DFT results

At the HSE06 on r2SCAN+rVV10 geometries level, a freestanding (001)-oriented Hf<sub>0.5</sub>Zr<sub>0.5</sub>O<sub>2</sub> thin film 6 cation layers thick, cut from the ferroelectric orthorhombic Pca2_1 phase (polar axis c, Hf and Zr in alternate planes, with 2 HCl taken up on each face per 26 Å² cell, faces named by its polarization as cut) (remark: not checked against measurements; the film left that phase as it relaxed, and what it became depends on the search; rough, as the bare film leaves this phase) shows an energy change from the bare film (per HCl taken up, negative if favorable) of -1.226 eV.

At the r2SCAN on r2SCAN+rVV10 geometries level, a freestanding (0001)-oriented film of wurtzite GaN (P63mc, 3 cation layers thick) (2×2 cell, with 3 × (F⁻ added on the positive face and H⁺ added on the negative face) per 35 Å² cell) (remark: not checked against measurements; rough, as the bare film leaves this phase) shows an energy change from the bare film (per pair of charges put on the faces, taking up HF, negative if favorable) of -2.667 eV.

At the PBEsol on r2SCAN+rVV10 geometries level, a freestanding (001)-oriented ZrO<sub>2</sub> thin film 3 cation layers thick, cut from the ferroelectric orthorhombic Pca2_1 phase (polar axis c, with 1 × (OH⁻ added on the positive face and H⁺ added on the negative face) per 27 Å² cell) (remark: not checked against measurements; rough, as the bare film leaves this phase) shows an energy change from the bare film (per pair of charges put on the faces, taking up H2O, negative if favorable) of -0.761 eV.

At the r2SCAN+rVV10 level, a freestanding (011)-oriented HfO<sub>2</sub> thin film 8 cation layers thick, cut from the ferroelectric orthorhombic Pca2_1 phase (polar axis c, with 1 × (O replaced by 2 F) on each face per 37 Å² cell) (remark: not checked against measurements; includes the effect of the field from its faces' net charge; it may have no barrier to the lower form; rough, as the bare film leaves this phase; only metastable) shows an energy change from the bare film (per O replaced by 2 F, taking up HF and giving off H2O, negative if favorable) of -2.270 eV.